α-Al2O3 (R-3c), native aluminum interstitial, charge -2, spin 1/2, about C3 symmetry, nucleus: Al with 3 O at 1.80 Å and 1 Al at 2.25 Å, part of the defect, 2.42 Å from the atom with the most spin; PBEsol on HSE06 geometries (remark: the state is in doubt; the isotropic part lacks core polarization); ²⁷Al Fermi contact coupling A_iso: 387 MHz; ²⁷Al dipolar hyperfine coupling b (A∥ = a_iso + 2b): 43.2 MHz